## an N dangling bond (backed by two Si) near the interface of Si3N4 on the polar faces of GaN, 2.7 Å into the amorphous Si3N4 from interface 1, the Ga face, (0001), of GaN against Si3N4, total charge 0, reaction: N• + H2 → N-H + H
LC-ωPBE results
remark: one path at one site in one model; the bonds that change differ from those named; not checked against measurements
reaction energy referenced to isolated reactants, with the products fully separated: -0.36 eV

## Ga$_2$O$_3$ in the amorphous phase, Ga atom (bonded to 5 O; 3.23 Å from the defect) at interstitial H (charge +1; as a hydroxyl; nearest metals Ga at 2.4 Å, Ga at 2.5 Å, Ga at 3.0 Å, Ga at 3.1 Å and Ga at 3.2 Å)
r2SCAN meta-GGA results
remark: such values missed their lab check; a learned potential made the glass
quadrupole interaction constant C_Q of the ⁷¹Ga nucleus: -7.7 MHz
EFG tensor asymmetry: 0.85

## Si-terminated ZrSi$_2$(021) with subsurface interstitial B, axes c < a < b, 1.6 B atoms/nm², most stable site up to 2.58 Å deep
BEEF-vdW on rescaled rev-vdW-DF2 geometries results
remark: the same calculation in rev-vdW-DF2 missed its lab check on pure metals; metastable, as a structure with a displaced host atom lies lower
B absorption energy E$_{abs}$ referenced to gas-phase BH$_3$ − 3/2 H$_2$ (negative values are exothermic): 0.25 eV
energy relative to the B adatom: 0.84 eV

## GaSb (F-43m) with Sn on 3.12% of the Ga sites (5.5×10²⁰ cm⁻³), periodic array of neutral dopants, at the undoped r2SCAN+rVV10 lattice, no spin-orbit coupling
TASK on r2SCAN geometries results
remark: the same calculation in HSE06 missed its lab check
shift of the absorption onset to higher energy on filling the rigid bands of the undoped host with as many electrons: 0.606 eV
optical effective mass m*$_{opt}$ from rigidly filling the undoped host's conduction band with as many electrons: 0.176 m₀
bare plasma energy for the same number of electrons in the rigid bands of the undoped host: 2.08 eV

## Ti substituted at Sc sites of the Al$_3$Sc(111)/graphene bilayer coincidence interface, substituting on the most compressed Sc site, one solute atom per 0.87 nm², matched at 3:16 surface cells, rotated by 30°, graphene strained by 1.8% and 1.8%
r2SCAN+rVV10 results
remark: not checked against measurements; an idealized interface, with no sites tried inside the graphene
solute binding energy relative to a substitutional site in bulk Al$_3$Sc, negative if bound: -0.11 eV

## rutile TiO$_2$, Os$_{Ti}$ defect, charge +2, spin 1, about C2h symmetry, nucleus: O with 1 Os at 1.95 Å and 2 Ti at 2.00 to 2.01 Å, 1.95 Å from the atom with the most spin, mean of 2 alike
r2SCAN on HSE06 geometries results
e²qQ/h for ¹⁷O: -3.59 MHz
site spin magnetisation (Voronoi-cell integration): 0.142 electrons

## reaction Si2H6* → 2 SiH3* on Si-terminated IrSi(011) (axes b < a < c) precovered with 5.1 F per nm², 1.57 nm² cell
rev-vdW-DF2 results
remark: this method missed its lab check on clean surfaces' barriers; only an estimate, as no saddle converged; the clean surface's value is doubtful; further bonds break past the saddle
ΔE$_{TS}$ relative to the clean surface (gas-phase reference for both): -0.30 eV

## bare (10$\bar{1}$0) facet of GaN, band of the umbrella of CH3 bonded to N (the lower in wavenumber of 2 such; one mode per cell) at the reacting site after the step SiMe3(NMe2) → SiMe3* + NMe2*, 1.0 nm² cell
DFT (PBEsol) results
remark: not checked against measurements; the product may have lower forms; rough, from few k-points
in-plane infrared intensity I$_x$ + I$_y$ per cell: 0.5 km/mol

## rhombohedral LaAlO$_3$ [R$\bar{3}$c, #167], (F$_{O}$ + Mg$_{Al}$) complex, in its lowest form at each charge
DD-r2SCAN results
remark: rough, as the host's stress is far from linear; not checked against measurements
relaxation volume in charge state 0: 6.5 Å^3
formation energy sensitivity to equibiaxial tensile strain in the (001) plane for the defect with charge 0, ∂E$_{form}$/∂ε: -144 meV/%
dE_f/dε for uniaxial stress ∥ [100] (ε > 0 in tension, q = 0, min. over orientations): -40 meV/%
rate of change of the formation energy with uniaxial-stress tensile strain along [100], q = 0, highest value over orientations: -29 meV/%

## bare Ir(111), band of the bend of CH bonded to two C and Co (the 2nd highest in wavenumber of 6 such; one mode per cell) at the reacting site after the step CoCp(CO)2 → Co(C5H5)(CO)* + CO*, 1.0 nm² cell
rev-vdW-DF2 results
remark: not checked against measurements; the product may have lower forms
out-of-plane IR intensity per cell: 0.0 km/mol

## HfO$_2$ [Pca2$_1$, #29], (F$_{O}$ + Y$_{Hf}$) complex, charge +1, spin 1/2, on the O site with 3 Hf at a mean 2.10 Å, about C1 symmetry, nucleus: O with 3 Hf at 2.09 to 2.17 Å, 2.7 Å from the atom with the most spin
r2SCAN on HSE06 geometries results
remark: the electron may be partly the host's own; in a test radical the isotropic part was over 25% off the all-electron value
Fermi contact hyperfine coupling a$_{iso}$ of ¹⁷O: -10.2 MHz
¹⁷O anisotropic HFCC A$_{aniso}$ (A∥ = A$_{iso}$ + 2A_aniso): -10.1 MHz

## amorphous In-Zn oxide (In:Zn = 1:5), Zn atom (neighbours O at 1.97, 2.01, 2.02 and 2.02 Å; nearest metal Zn at 2.93 Å; 2.94 Å from the defect) at interstitial H (charge +1; as a hydroxyl; nearest metals Zn at 2.3 Å, Zn at 2.4 Å, Zn at 2.5 Å, Zn at 2.5 Å and Zn at 2.8 Å)
r2SCAN meta-GGA results
remark: not checked against measurements; a learned potential made the glass; without the cell's charged background, about 0.2 eV higher per unit of positive charge; with the core hole its sign may differ
initial-state contribution to the Zn 1s binding energy shift from the average over Zn atoms in the defect-free film: 0.10 eV
initial-state ΔBE(Zn 1s) vs. the same atom without the defect: 0.27 eV